Computed values

| compound | space group | system | method | remark | result |
|---|---|---|---|---|---|
| a-InGaZnO<sub>4</sub> (low density, 5.24 g/cc) | - | In atom (with a share of the trapped electrons; neighbours O at 2.10, 2.12 and 2.19 Å; nearest metal Zn at 2.53 Å; 1.8 Å from the defect) at an O vacancy (charge 0; the missing O was bonded to 2 In and 1 Zn; nearest metals In at 1.8 Å, Zn at 2.1 Å, In at 2.5 Å, Ga at 3.1 Å and Ga at 3.6 Å) | LAK ΔSCF on r²SCAN geometries | not checked against measurements; a learned potential made the glass | core-level In 3d binding-energy shift (relative to its element's mean in the defect-free film) 0.08 eV |
| CH<sub>3</sub>C adsorbed on Al/Rh-terminated RhAl(110) | - | periodic surface cell of 1.01 square nanometres | optB88-vdW//rev-vdW-DF2 | not checked against measurements | mean formation energy per adsorbate (1.0 per nm², against CH4(g) and H2(g)) 2.24 eV; mean formation energy per adsorbate (2.0 per nm², against CH4(g) and H2(g)) 2.28 eV; mean formation energy per adsorbate (4.0 per nm², against CH4(g) and H2(g)) 2.37 eV; mean formation energy per adsorbate (4.9 per nm², against CH4(g) and H2(g)) 2.39 eV; mean formation energy per adsorbate (5.9 per nm², against CH4(g) and H2(g)) 2.48 eV; mean formation energy per adsorbate (6.9 per nm², against CH4(g) and H2(g)) 2.54 eV |
| Si(100)-(2×1):Cl with one Cl on each dimer atom | - | etch step (*Si)2(*SiCl)GeCl + HCl(g) → (*Si)2GeCl2 + *SiHCl (HCl breaking the Ge-Si dimer bond; Ge in place of the reacting Si atom), in-plane supercell area: 1.18 nm2 | r²SCAN+rVV10 | - | length of the new Ge-Cl bond in the product 2.17 Å; length of the new Si-H bond in the product 1.49 Å |
| amorphous SiO<sub>2</sub> with an amorphous Al<sub>2</sub>O<sub>3</sub> overlayer | - | Al atom (bonded to 4 O at 1.75 to 1.85 Å; 3.6 Å from the defect's centre; 1.5 Å into the amorphous Al2O3 from the interface) at interstitial H (charge +1; 4.0 Å into the amorphous Al2O3 from the interface) in a stack | PBEsol ΔSCF on HSE06 geometries | atoms' shifts narrowly missed their lab check; one small model of the interface; the frozen core made Al's shifts 12% off in test molecules | core-level Al 2p binding-energy shift (relative to the same atom without the defect) 0.51 eV; initial-state part of the Al 2p shift (relative to the same atom without the defect) 0.51 eV; final-state (screening) part of the Al 2p shift (relative to the same atom without the defect) 0.00 eV |
| purple plague (AuAl2) | Fm-3m | - | r²SCAN with spin–orbit coupling | not checked against measurements | squared Drude plasma energy 50.0 eV² |
| bare RuAl (110) substrate | - | surface Ru atom (bonded to 6 Al and 4 Ru, and to O of the adsorbate; 0.1 Å above the adsorbate-free surface's top heavy atom; one of 2 alike) beside reacted W(CO)6 (split into C4O4W (on Al and Ru) and 2 × CO (on Ru)), adsorption density 1.00 nm⁻² | PBEsol ΔSCF on r²SCAN+rVV10 geometries | its lab check passed, but had no case like this; its calibration, in a metal, may not carry over; other products may be lower | core-level Ru 3d5/2 binding energy (from the Fermi level, calibrated to one measured line) 278.68 eV |
| 1T-HfS<sub>2</sub> | No. 164 | Cr<sub>Hf</sub> | r²SCAN+rVV10 | - | distance from the Cr atom to its nearest neighbour, S (charge -1) 2.46 Å; displacement of the Cr atom from the lattice site (charge -1) 0.00 Å |
| fluorinated α-Al2O3(0001), with 15.3 F per nm² | - | reaction Al* + 3 F* + 2 pyridine(g) → Al vacancy + AlF3(py)2(g) (py = pyridine) at a top Al atom (originally bonded to 3 O and 3 F), 1.37 nm² cell | ωB97M-V//r²SCAN+rVV10 | not checked against measurements | overall reaction energy per atom removed 1.89 eV |
| RuO<sub>4</sub> on hydroxylated α-quartz SiO<sub>2</sub>(0001) with 9.7 geminal (Q2) silanols per nm² | - | undissociated, 0.70 molecules/nm² | r²SCAN+rVV10 | - | deformation energy of the surface 0.01 eV; deformation energy of the adsorbate 0.01 eV; interaction energy of the deformed adsorbate and surface -0.42 eV; nonlocal dispersion term of the adsorption energy -0.21 eV; zero-point energy change on adsorption 0.02 eV; highest harmonic wavenumber of the adsorbate 985 cm-1 |
| gaseous [InF3]2 | - | name: indium trifluoride dimer | ωB97M-V//ωB97X-D3(BJ) | - | In 5s share of the extra electron's orbital in the rearranged anion 52 %; F 2p share of the extra electron's orbital in the rearranged anion 23 %; In 5p share of the extra electron's orbital in the rearranged anion 18 %; share of the extra electron's orbital in the rearranged anion that lies outside the free atoms' occupied shells 5 %; root-mean-square radius of the extra electron's orbital in the rearranged anion 1.8 Å |
| diamond-cubic Ge | Fd-3m | O on Ge's site, charge -1, 1 unpaired electron, O relaxed off the site, like an interstitial beside a vacancy | HSE06 (partly with r²SCAN force constants) + T-matrix | not checked against measurements; leaves out scattering by the defect's spin or reorientation; from a small supercell, whose images affect the defect strongly; rough, as an atom is too loosely held to be harmonic | resonant phonon-scattering frequency 1.5 THz |
| cubic Al<sub>3</sub>Sc | No. 221 | substitutional Ta on the Al sublattice at an anti-phase boundary on (111), displacement vector 1/2[1-10], relative to its bulk site | r²SCAN (VASP) | not checked against measurements | site energy (1.1 Å from the fault's middle, beside 8 Al and 4 Sc) -0.196 eV; site energy (1.1 Å from the fault's middle, beside 9 Al and 3 Sc) -1.440 eV; site energy (3.5 Å from the fault's middle, beside 4 Sc and 8 Al) 0.110 eV; site energy (10.6 Å from the fault's middle, beside 4 Sc and 8 Al) 0.013 eV |
| H* + Ta(C<sub>2</sub>H<sub>5</sub>)Br<sub>4</sub>* → C<sub>2</sub>H<sub>6</sub>* + TaBr<sub>4</sub>* on Al-terminated Al<sub>3</sub>Ta(110) | - | - | RPBE//rev-vdW-DF2 | a lower minimum lies just before the saddle | activation barrier from the separately adsorbed reactants 0.38 eV |
| isolated GeO<sub>2</sub>(100) slab of 4 cation planes built from the α-PbO<sub>2</sub>-like Pbcn phase | - | bare slab, Miller indices for a 4.3 × 5.3 × 4.8 Å cell | LDA on r²SCAN+rVV10 geometries | not checked against measurements | surface energy (mean of both faces) 1.92 J/m2; energy relative to the bulk rutile (P42/mnm) phase 850.5 meV per cation; energy of the crystal that it was cut from relative to the bulk rutile (P42/mnm) phase 91.3 meV per cation; magnitude of the difference between its faces' vacuum levels 0.00 eV |
| an isolated pair of neutral N and Cu atoms | - | lowest electronic state found, head-on collision, by centre-of-mass energy | scalar-relativistic PBE0 | not checked against measurements | distance of closest approach (at 1 eV) 1.365 Å; distance of closest approach (at 3 eV) 1.289 Å; distance of closest approach (at 10 eV) 1.142 Å; distance of closest approach (at 30 eV) 0.956 Å; distance of closest approach (at 100 eV) 0.727 Å; distance of closest approach (at 300 eV) 0.543 Å |
| bare TiN(100) | - | MoCl5 adsorbed on a full inhibitor layer of 1,2,4-triazole (bound by triazole → C2H2N3* + ½ H2; 5.6 per nm²), 1.78 nm² cell | transition-state theory on optB88-vdW//r²SCAN+rVV10 | not checked against measurements; its electronic state is in doubt; with estimated vibrations | Arrhenius activation energy of molecular desorption (400 °C) 1.35 eV; log10 of the rate constant of molecular desorption in s⁻¹ (250 °C) 6.3; log10 of the rate constant of molecular desorption in s⁻¹ (400 °C) 9.2; log10 of the rate constant of molecular desorption in s⁻¹ (550 °C) 11.0 |